Computed values

SrWO4 (C2/c) by HSE06 (remark: doubtful: the cell isn't fully relaxed) => theoretical maximum gap around the Fermi energy 6.168 eV, theoretical E_LUMO − E_HOMO 6.168 eV
Ba3UAgS6 (R-3c), zinc on the silver site (ZnAg), 1 in 4 by PBEsol+SOC (remark: doubtful: the moment doesn't fit the electron count, so bands are partly filled on this k-mesh) => theoretical maximum gap around the Fermi energy 0.951 eV, theoretical E_LUMO − E_HOMO 0.000 eV
K4CdBr6 (R-3c), neutral interstitial copper atom (Cu(i)), 44-atom cell by HSE06 => theoretical maximum gap around the Fermi energy 2.682 eV, theoretical E_LUMO − E_HOMO 0.814 eV, net spin magnetisation per cell 1 μB, maximum site-projected spin moment 0.311 μB
La2TaN3O (Immm) by optPBE-vdW => theoretical maximum gap around the Fermi energy 0.381 eV, theoretical E_LUMO − E_HOMO 0.381 eV
cubic La2O3 (Ia-3), Cd substituting for La (site 1 of 2), 1 in 16 by HSE06 => theoretical maximum gap around the Fermi energy 4.112 eV, theoretical E_LUMO − E_HOMO 0.000 eV, net spin magnetisation per cell 1 μB, maximum site-projected spin moment 0.156 μB; vs experiment: La2O3 (C-form, Ia-3): optical gap 5.6 eV (film, onset of strong absorption, UV absorption edge)
Na2GaI3 (Immm) by TASK => theoretical maximum gap around the Fermi energy 3.635 eV, theoretical E_LUMO − E_HOMO 3.635 eV
BaB2SnO6 (R-3), Ga substituting for Sn, 1 in 4 by r2SCAN => theoretical maximum gap around the Fermi energy 4.511 eV, theoretical E_LUMO − E_HOMO 0.000 eV
InB26P27 (F-43m) by HSE06 => theoretical maximum gap around the Fermi energy 1.639 eV, theoretical E_LUMO − E_HOMO 1.639 eV
MnZnF4 (Pnc2) by r2SCAN0 (remark: not the ground state) => theoretical maximum gap around the Fermi energy 5.096 eV, theoretical E_LUMO − E_HOMO 5.096 eV, maximum site-projected spin moment 4.472 μB
Li3NbO4 (P2/c), lead on the lithium site (PbLi) (site 2 of 3), 1 in 12 by PBEsol (remark: doubtful) => theoretical maximum gap around the Fermi energy 1.270 eV
MgAl10O16 (R3m) by HSE06 => theoretical maximum gap around the Fermi energy 6.606 eV, theoretical E_LUMO − E_HOMO 6.606 eV
AlSCl (P2_1/m), neutral chlorine vacancy defect (VCl), 48-atom cell by r2SCAN+D3(BJ) => theoretical maximum gap around the Fermi energy 1.929 eV, theoretical E_LUMO − E_HOMO 1.929 eV